Computed values

compound  symmetry  case  functional  remark  result
tetragonal Cd2Hg2SeTe3  P-4m2  -  vdW-DF2  -  shear modulus (Hill average) 10.03 GPa; Young's modulus (Hill average) 27.02 GPa; elastic constant C11 46.07 GPa; elastic constant C12 17.18 GPa; elastic constant C13 25.39 GPa
monoclinic Pd2NiGe4  C2/m  -  HSE12s  -  calculated band gap 0.00 eV
monoclinic PtPd3P  C2/m  -  PET-MAD-S 1.6 (machine-learned potential)  -  bulk modulus 162 GPa
tetragonal HfTi2Al2  P4/mbm  (1 0 0)-oriented surface, 14.7-Å-thick slab  r²SCAN  -  surface energy 2.13 J/m2
Cd3HgO4  Pmn21  (010) surface, 12.7 Å film  GAM  doubtful: it includes the strain energy of another functional's geometry  surface energy 0.73 J/m2
hexagonal Mn6Ge2P  P-62m  (10-10)-oriented surface, 21.9-Å-thick slab  HSE  doubtful: it includes the strain energy of another functional's geometry  surface energy 1.22 J/m2
hexagonal TiNbCo6  P-6m2  -  GGA-PBEsol  doubtful: the average over energy may be far from the value at the Fermi level itself, and can even change the other way  density of states within about 0.4 eV of the Fermi level 1.353 states/eV per atom
La4MoSeS2Te8  Cm  -  mBEEF  -  calculated band gap 0.00 eV